DFT results

## orthorhombic AlCo$_{2}$La (Pmmn)
r2SCAN meta-GGA results
max. atomic moment: 1.67 μ_B
net magnetization: 0.47 T
abs(P(E$_{F}$)): 2 %

## Cu2ZnO3 (I-4m2)
r2SCAN+U results
max. atomic moment: 0.64 μ_B
net magnetization: 0.00 T
min(E$_{non}$-FM) − E$_{FM}$: -21 meV per magnetic atom

## VNi2Bi (P63/mmc)
r2SCAN meta-GGA results
max. atomic moment: 2.14 μ_B
net magnetization: 0.00 T
abs(P(E$_{F}$)): 0.00 %
min(E$_{non}$-FM) − E$_{FM}$: -122 meV per magnetic atom

## tetragonal AlMn$_{2}$Ge$_{2}$ (P4/nmm)
r2SCAN meta-GGA results
max. atomic moment: 3.52 μ_B
net magnetization: 0.00 T
abs(P(E$_{F}$)): 0.00 %
min(E$_{non}$-FM) − E$_{FM}$: -69 meV per magnetic atom

## rhombohedral CoFe$_{3}$Sc$_{2}$ (R-3m)
r2SCAN meta-GGA results
max. atomic moment: 2.62 μ_B
net magnetization: 0.91 T
abs(P(E$_{F}$)): 19 %
min(E$_{non}$-FM) − E$_{FM}$: 202 meV per magnetic atom

## monoclinic FeSi$_{3}$ (C2/c)
r2SCAN meta-GGA results
remark: the magnetic order is undecided
max. atomic moment: 0.18 μ_B
net magnetization: 0.03 T
abs(P(E$_{F}$)): 65 %
min(E$_{non}$-FM) − E$_{FM}$: 0.0 meV per magnetic atom

## tetragonal Sn$_{5}$Mn$_{9}$Nb$_{4}$TaTi (I-4)
r2SCAN meta-GGA results
max. atomic moment: 3.46 μ_B
net magnetization: 0.89 T
abs(P(E$_{F}$)): 14 %
min(E$_{non}$-FM) − E$_{FM}$: 74 meV per magnetic atom

## cubic Ti$_{4}$O$_{3}$N (Pm-3m)
r2SCAN meta-GGA results
max. atomic moment: 0.71 μ_B
net magnetization: 0.04 T
abs(P(E$_{F}$)): 1 %

## monoclinic Ni$_{2}$Co$_{3}$Fe$_{5}$ (P2/m)
r2SCAN meta-GGA results
max. atomic moment: 3.10 μ_B
net magnetization: 2.25 T
abs(P(E$_{F}$)): 40 %
min(E$_{non}$-FM) − E$_{FM}$: 41 meV per magnetic atom

## Al2IrO5 (P-1)
r2SCAN meta-GGA results
max. atomic moment: 0.40 μ_B
net magnetization: 0.00 T
min(E$_{non}$-FM) − E$_{FM}$: -21 meV per magnetic atom

## Cr3CN2 (Immm)
r2SCAN meta-GGA results
max. atomic moment: 2.17 μ_B
net magnetization: 0.00 T
abs(P(E$_{F}$)): 0.00 %
min(E$_{non}$-FM) − E$_{FM}$: -131 meV per magnetic atom

## tetragonal RuCrMnO$_{6}$ (P4$_{2}$nm)
r2SCAN+U results
max. atomic moment: 2.60 μ_B
net magnetization: 0.39 T
abs(P(E$_{F}$)): 96 %